{"formula": "ScO2", "sg": "P-1", "case": "+3% uniaxial strain along [001]", "xc": "HSE03", "density of states within about 0.2 eV of the Fermi energy [states/eV per atom]": 0.185, "strain-induced change in total energy [meV per atom]": 2.766, "stress along the uniaxial loading direction (positive for tension) [GPa]": 2.447}